Calculated properties

compound, case, functional, remark, total electron-impact ionization cross section at 200 eV [Å²], total electron-impact ionization cross section at 500 eV [Å²], total electron-impact ionization cross section at 1000 eV [Å²]
gaseous InF2(OH), name: difluoro(hydroxo)indium, binary-encounter-Bethe (BEB) theory on G0W0 levels//ωB97X-D3(BJ), not checked against measurements, 7.60, 5.04, 3.22